DFT results

KBaScCl6 (potassium barium scandium chloride) (P-31c)
functional: r2SCAN+rVV10
theoretical minimum direct energy gap: 4.45 eV

Cd1 Se1 Te1 Zn1 (P3m1)
functional: HSE06
theoretical minimum direct energy gap: 0.78 eV
theoretical band gap including spin-orbit coupling: 0.48 eV
theoretical direct band gap with SOC: 0.48 eV

C3H10Cd2N2Se2 (Cmc2_1)
functional: HSE06
theoretical minimum direct energy gap: 3.40 eV
theoretical band gap including spin-orbit coupling: 3.30 eV

C8H6N2O5W (P-1)
functional: HSE06
theoretical minimum direct energy gap: 3.61 eV
theoretical band gap including spin-orbit coupling: 3.52 eV
theoretical direct band gap with SOC: 3.52 eV

Ag2CuCl2F (Cmc21)
functional: HSE06
theoretical minimum direct energy gap: 2.00 eV
theoretical band gap including spin-orbit coupling: 1.99 eV

B4 Ni1 O7 (Cmcm)
functional: GW (G₀W₀@r2SCAN)
theoretical minimum direct energy gap: 5.42 eV
theoretical band gap including spin-orbit coupling: 5.38 eV
quasiparticle weight at the valence band maximum: 0.74
quasiparticle renormalization factor Z at the CBM: 0.73

FrLiAt2 (P4/nmm)
functional: r2SCAN+rVV10
theoretical minimum direct energy gap: 3.36 eV
theoretical band gap including spin-orbit coupling: 2.48 eV
theoretical direct band gap with SOC: 2.48 eV

F12 Fe1 Sb2 (P-1)
functional: HSE06
theoretical minimum direct energy gap: 2.91 eV
theoretical band gap including spin-orbit coupling: 2.91 eV

Na2BaMnCl8 (P2/m)
functional: HSE06
theoretical minimum direct energy gap: 1.64 eV

NaMn2CrCl8 (sodium manganese chromium chloride) (P2/m)
functional: HSE06
theoretical minimum direct energy gap: 2.46 eV

FeGeIrO6 (P-31c)
functional: HSE06
theoretical minimum direct energy gap: 0.74 eV

Ag3 P1 Te4 (Pmn2_1)
functional: HSE06
theoretical minimum direct energy gap: 0.64 eV
theoretical band gap including spin-orbit coupling: 0.49 eV
theoretical direct band gap with SOC: 0.49 eV